Calculated properties

When As on N's site next to a vacancy of N in wurtzite GaN (P63mc) (in its lowest form at each charge) is calculated with HSE06 (remark: not checked against measurements), the lowest principal value of the force dipole tensor at defect charge q = +1, Fermi level at the top of the valence band (positive when it dilates the crystal) is 15.8 eV, the intermediate principal component of the defect elastic dipole in charge state +1, Fermi energy at the valence-band maximum, positive for a defect that expands the host is 22.1 eV and the P_max(q = +1, EF = E_VBM), largest eigenvalue of the elastic dipole tensor (positive = expansion) is 23.0 eV. We ran PBEsol on a Rh-for-Ni substitution (RhNi) in orthorhombic nickel monosilicide (Pnma, No. 62) (remark: not checked against measurements) and found that its P_min, lowest principal value of the elastic dipole tensor Pij (P > 0 for expansion) is 4.2 eV, its middle principal value of the elastic dipole tensor Pij (positive = expands the crystal) is 5.2 eV and its largest eigenvalue of the defect force-dipole tensor (positive when the defect expands the lattice) is 6.3 eV. When a Pt-for-Ga substitution (PtGa) in IGZO (P2/m, No. 10) (no cation disorder, lowest-energy defect geometry at each charge) is calculated with HSE06 (remark: not checked against measurements), the lowest principal value of the force dipole tensor at defect charge q = -1, Fermi level at the top of the valence band (positive when it dilates the crystal) is 3.4 eV, the intermediate principal component of the defect elastic dipole in charge state -1, Fermi energy at the valence-band maximum, positive for a defect that expands the host is 7.7 eV and the P_max(q = -1, EF = E_VBM), largest eigenvalue of the elastic dipole tensor (positive = expansion) is 18.3 eV. When Ru on W's site next to a vacancy of W in W (Im-3m) (in the lowest form on its migration path) is calculated with PBEsol (remark: this method missed its lab check), the P_min, lowest principal value of the elastic dipole tensor Pij (P > 0 for expansion) is -15.7 eV, the middle principal value of the elastic dipole tensor Pij (positive = expands the crystal) is -15.1 eV and the largest eigenvalue of the defect force-dipole tensor (positive when the defect expands the lattice) is -15.1 eV. When interstitial Al in zinc-blende GaP (F-43m) (in the lowest form on its migration path) is calculated with PBEsol (remark: a rival form or path lies close; not checked against measurements), the lowest principal value of the force dipole tensor at defect charge q = +1, Fermi level at the top of the valence band (positive when it dilates the crystal) is 8.6 eV, the intermediate principal component of the defect elastic dipole in charge state +1, Fermi energy at the valence-band maximum, positive for a defect that expands the host is 10.4 eV and the P_max(q = +1, EF = E_VBM), largest eigenvalue of the elastic dipole tensor (positive = expansion) is 10.4 eV. When a B-for-Si substitution neighboring an As-for-Si substitution (BSi–AsSi) in 4H-silicon carbide (P63mc, No. 186) (energetically preferred configuration in each charge state) is calculated with r²SCAN (remark: not checked against measurements), the P_min (q = 0), lowest principal value of the elastic dipole tensor Pij (P > 0 for expansion) is -6.5 eV, the median of the three elastic dipole tensor eigenvalues for the defect with charge 0 (positive when the crystal tends to expand) is -6.4 eV and the elastic dipole tensor, max. principal value (q = 0, > 0 for expansion) is -5.8 eV. We ran r²SCAN on a Fe-for-Al substitution (FeAl) in corundum (alumina) (energetically preferred configuration in each charge state) (remark: the supercell may bias an open shell's anisotropy; not checked against measurements) and found that its lowest principal value of the force dipole tensor at defect charge q = -1, Fermi level at the top of the valence band (positive when it dilates the crystal) is 3.9 eV, its intermediate principal component of the defect elastic dipole in charge state -1, Fermi energy at the valence-band maximum, positive for a defect that expands the host is 13.5 eV and its P_max(q = -1, EF = E_VBM), largest eigenvalue of the elastic dipole tensor (positive = expansion) is 14.9 eV. When a scandium–oxygen divacancy (VSc–VO) in cubic scandium oxide (Ia-3, No. 206) (energetically preferred configuration in each charge state) is calculated with r²SCAN (remark: not checked against measurements), the lowest principal value of the force dipole tensor at defect charge q = -3, Fermi level at the top of the valence band (positive when it dilates the crystal) is 7.1 eV, the intermediate principal component of the defect elastic dipole in charge state -3, Fermi energy at the valence-band maximum, positive for a defect that expands the host is 7.6 eV and the P_max(q = -3, EF = E_VBM), largest eigenvalue of the elastic dipole tensor (positive = expansion) is 15.3 eV. When a Cu interstitial defect (Cu_{i}) in ferroelectric orthorhombic hafnium oxide (in the most stable geometry along its diffusion pathway) is calculated with HSE06 (remark: the supercell may bias an open shell's anisotropy; not checked against measurements), the lowest principal value of the force dipole tensor at defect charge q = +2, Fermi level at the top of the valence band (positive when it dilates the crystal) is 11.1 eV, the intermediate principal component of the defect elastic dipole in charge state +2, Fermi energy at the valence-band maximum, positive for a defect that expands the host is 11.8 eV and the P_max(q = +2, EF = E_VBM), largest eigenvalue of the elastic dipole tensor (positive = expansion) is 24.5 eV. When interstitial C in wurtzite AlN (P63mc) (in the lowest form on its migration path) is calculated with r²SCAN (remark: a rival form or path lies close; not checked against measurements), the lowest principal value of the force dipole tensor at defect charge q = +2, Fermi level at the top of the valence band (positive when it dilates the crystal) is 8.4 eV, the intermediate principal component of the defect elastic dipole in charge state +2, Fermi energy at the valence-band maximum, positive for a defect that expands the host is 8.4 eV and the P_max(q = +2, EF = E_VBM), largest eigenvalue of the elastic dipole tensor (positive = expansion) is 30.7 eV. When Al on Si's site in Si2N2O (Cmc21) (in its lowest form at each charge) is calculated with HSEsol (remark: the supercell may bias an open shell's anisotropy; not checked against measurements), the lowest principal value of the force dipole tensor at defect charge q = +1, Fermi level at the top of the valence band (positive when it dilates the crystal) is 1.8 eV, the intermediate principal component of the defect elastic dipole in charge state +1, Fermi energy at the valence-band maximum, positive for a defect that expands the host is 3.4 eV and the P_max(q = +1, EF = E_VBM), largest eigenvalue of the elastic dipole tensor (positive = expansion) is 6.8 eV. When Al on Si's site next to interstitial O in diamond cubic Si (Fd-3m) (in its lowest form at each charge) is calculated with HSE06, the lowest principal value of the force dipole tensor at defect charge q = -1, Fermi level at the top of the valence band (positive when it dilates the crystal) is 5.8 eV, the intermediate principal component of the defect elastic dipole in charge state -1, Fermi energy at the valence-band maximum, positive for a defect that expands the host is 6.1 eV and the P_max(q = -1, EF = E_VBM), largest eigenvalue of the elastic dipole tensor (positive = expansion) is 18.1 eV.